DFT results

We ran r2SCAN+SOC on a Mo dopant on a Nb site in Ta4NbN5 (No. 187) (1 in every 4 substituted) and found that its energy of substitution is 1.72 eV.

We ran PBE+D3(BJ) on a neutral Se vacancy (next to 3 As and 3 Sb) in AsSb3Se3Te3 (Cm) (30-atom cell) and found that its calculated energy gap between occupied and unoccupied states is 0.000 eV.

When the neutral C vacancy (next to 1 Si) in SnSiC2 (No. 156) (32-atom supercell, referenced to the pure elements) is calculated with MACE-MPA-0+D3(BJ) (machine-learned potential), the E_f is 0.19 eV.

When K (Im-3m) is calculated with GGA-PBEsol, the density of states within about 0.2 eV of the Fermi energy is 0.727 states/eV per atom and the average Fermi velocity is 8.379 10⁵ m/s.

When a sheet of alpha-SnO (P4/nmm) (2 layers) is calculated with DFT-LDA, the calculated smallest valence-to-conduction band gap at the same k-point is 2.173 eV. In experiments on bulk SnO (P4/nmm), the smallest direct gap is 2.27 eV.

When a Ga dopant on a Sn site in a sheet of SnSb2Te4 (1 in every 4 substituted) is calculated with DFT-LDA, the a is 4.241 Å, the geometric thickness (center to center of the outermost atoms) is 10.97 Å, the mean dopant–neighbour distance over the 6 closest atoms is 2.971 Å and the areal strain based on area per atom is -1.059 %.

When the (100) surface of alpha-cristobalite SiO2 (P41212) (5.1 Å film) is calculated with GGA-PBE, the calculated band gap is 5.64 eV. Experiment gives bulk SiO2 (quartz, P3121) a band gap of 9.0 eV (approximate).

We ran SevenNet-0 (machine-learned potential) on Sr4Hf3ZrO12 (No. 83) and found that its volume per atom is 14.0 Å³ per atom.

We ran optB88-vdW+U on Pb2SnTiO6 (P4mm) and found that its calculated max. energy gap near EF is 2.353 eV and its calculated energy gap between occupied and unoccupied states is 2.353 eV.

We ran revPBE on rock-salt tantalum carbide (No. 225) and found that its density of states within about 0.2 eV of the Fermi energy is 0.308 states/eV per atom and its average Fermi velocity is 9.803 10⁵ m/s.

When NbMoN2 (No. 156) is calculated with GGA-PBE, the a is 2.901 Å and the cell length c is 11.53 Å.

When Mg4AsCl5 (No. 189) is calculated with GGA-PBEsol, the Voigt–Reuss–Hill shear modulus is 10.93 GPa, the aggregate Young's modulus Y (VRH) is 29.63 GPa, the c11 is 45.70 GPa, the c12 is 38.45 GPa, the c13 is 12.97 GPa and the c33 is 88.99 GPa.

When In7P2As5 (No. 160) is calculated with PET-OMat-S (machine-learned potential), the compression modulus is 51 GPa.

We ran DFT-LDA on a (100)-oriented MnP-type nickel monosilicide surface (slab thickness = 10.1 Å) and found that its surface energy γ is 2.56 J m-2.

When the (110) surface of MnNiAs (F-43m) (10.0 Å film) is calculated with GGA-PBE, the surface energy γ is 1.28 J m-2.

When a nanosheet of alpha-germanium selenide (No. 62) (N = 2 layers) is calculated with DFT-LDA, the cleavage energy Ecl is 0.46 J m-2.